Calculations on BaScCo<sub>4</sub>P<sub>4</sub> (P4/mmm) with DFT (r2SCAN) yield a mean atoms-in-molecules (AIM) basin volume for Ba of 24.5 Å³, a mean atoms-in-molecules (AIM) basin volume for Sc of 10.5 Å³, a mean atoms-in-molecules (AIM) basin volume for Co of 11.4 Å³ and a mean atoms-in-molecules (AIM) basin volume for P of 17.8 Å³.

Calculations on CaAgGa<sub>2</sub> (Cmcm) with DFT (r2SCAN) yield a mean atoms-in-molecules (AIM) basin volume for Ca of 13.9 Å³, a mean atoms-in-molecules (AIM) basin volume for Ag of 23.3 Å³ and a mean atoms-in-molecules (AIM) basin volume for Ga of 21.3 Å³.

Calculations on MoSi2-type TaNi<sub>2</sub> with DFT (r2SCAN) yield a mean atoms-in-molecules (AIM) basin volume for Ta of 13.1 Å³ and a mean atoms-in-molecules (AIM) basin volume for Ni of 12.8 Å³.

With DFT (r2SCAN), we obtain for MgCu<sub>3</sub>Si<sub>2</sub> (Immm) a mean atoms-in-molecules (AIM) basin volume for Mg of 5.5 Å³, a mean atoms-in-molecules (AIM) basin volume for Cu of 14.5 Å³ and a mean atoms-in-molecules (AIM) basin volume for Si of 17.3 Å³.

Calculations on Li<sub>2</sub>BaThBr<sub>8</sub> (P2/m) with r²SCAN+rVV10 yield a mean atoms-in-molecules (AIM) basin volume for Li of 4.2 Å³, a mean atoms-in-molecules (AIM) basin volume for Ba of 28.7 Å³, a mean atoms-in-molecules (AIM) basin volume for Th of 21.4 Å³ and a mean atoms-in-molecules (AIM) basin volume for Br of 42.6 Å³.

With r²SCAN+U, we obtain for YScCr2O8 (F222) a mean atoms-in-molecules (AIM) basin volume for Y of 11.6 Å³, a mean atoms-in-molecules (AIM) basin volume for Sc of 8.7 Å³, a mean atoms-in-molecules (AIM) basin volume for Cr of 7.5 Å³ and a mean atoms-in-molecules (AIM) basin volume for O of 14.2 Å³.

With r²SCAN+rVV10, we obtain for C<sub>34</sub>H<sub>26</sub>F<sub>2</sub>N<sub>10</sub>O<sub>4</sub>Pd (P-1) a mean atoms-in-molecules (AIM) basin volume for Pd of 15.8 Å³, a mean atoms-in-molecules (AIM) basin volume for C of 10.6 Å³, a mean atoms-in-molecules (AIM) basin volume for O of 16.4 Å³, a mean atoms-in-molecules (AIM) basin volume for N of 11.0 Å³, a mean atoms-in-molecules (AIM) basin volume for H of 6.3 Å³ and a mean atoms-in-molecules (AIM) basin volume for F of 16.2 Å³.

With r²SCAN+U, we obtain for AgMgCrCl<sub>6</sub> (P-31c) a mean atoms-in-molecules (AIM) basin volume for Ag of 19.7 Å³, a mean atoms-in-molecules (AIM) basin volume for Mg of 5.5 Å³, a mean atoms-in-molecules (AIM) basin volume for Cr of 9.2 Å³ and a mean atoms-in-molecules (AIM) basin volume for Cl of 27.7 Å³.

Calculations on HfZr<sub>5</sub>In<sub>6</sub> (Immm) with DFT (r2SCAN) yield a mean atoms-in-molecules (AIM) basin volume for Hf of 19.0 Å³, a mean atoms-in-molecules (AIM) basin volume for Zr of 18.3 Å³ and a mean atoms-in-molecules (AIM) basin volume for In of 25.2 Å³.

Calculations on Zn<sub>2</sub>CoF<sub>6</sub> (C2/c) with r²SCAN+U yield a mean atoms-in-molecules (AIM) basin volume for Zn of 8.7 Å³, a mean atoms-in-molecules (AIM) basin volume for Co of 9.5 Å³ and a mean atoms-in-molecules (AIM) basin volume for F of 12.7 Å³.

Calculations on Ba2Pt4CuGa3 (P-4m2) with DFT (r2SCAN) yield a mean atoms-in-molecules (AIM) basin volume for Ba of 23.6 Å³, a mean atoms-in-molecules (AIM) basin volume for Pt of 25.0 Å³, a mean atoms-in-molecules (AIM) basin volume for Cu of 14.5 Å³ and a mean atoms-in-molecules (AIM) basin volume for Ga of 14.7 Å³.

Calculations on ZnBeCr<sub>4</sub>S<sub>8</sub> (F-43m) with DFT (r2SCAN) yield a mean atoms-in-molecules (AIM) basin volume for Zn of 12.9 Å³, a mean atoms-in-molecules (AIM) basin volume for Be of 2.3 Å³, a mean atoms-in-molecules (AIM) basin volume for Cr of 9.5 Å³ and a mean atoms-in-molecules (AIM) basin volume for S of 23.1 Å³.

Calculations on TaCr<sub>3</sub>Pt<sub>12</sub> (P4/mmm) with DFT (r2SCAN) yield a mean atoms-in-molecules (AIM) basin volume for Ta of 11.4 Å³, a mean atoms-in-molecules (AIM) basin volume for Cr of 9.6 Å³ and a mean atoms-in-molecules (AIM) basin volume for Pt of 16.7 Å³.

Calculations on LaTa<sub>2</sub>Fe<sub>9</sub> (R-3m) with DFT (r2SCAN) yield a mean atoms-in-molecules (AIM) basin volume for La of 18.9 Å³, a mean atoms-in-molecules (AIM) basin volume for Ta of 16.1 Å³ and a mean atoms-in-molecules (AIM) basin volume for Fe of 13.4 Å³.

Calculations on La<sub>5</sub>Sn<sub>2</sub>OSe (P4/mmm) with r²SCAN+rVV10 yield a mean atoms-in-molecules (AIM) basin volume for La of 25.4 Å³, a mean atoms-in-molecules (AIM) basin volume for Sn of 44.7 Å³, a mean atoms-in-molecules (AIM) basin volume for O of 12.7 Å³ and a mean atoms-in-molecules (AIM) basin volume for Se of 38.9 Å³.

Calculations on NiFe2I8 (C2/m) with r²SCAN+U+rVV10 yield a mean atoms-in-molecules (AIM) basin volume for Ni of 12.8 Å³, a mean atoms-in-molecules (AIM) basin volume for Fe of 14.0 Å³ and a mean atoms-in-molecules (AIM) basin volume for I of 45.5 Å³.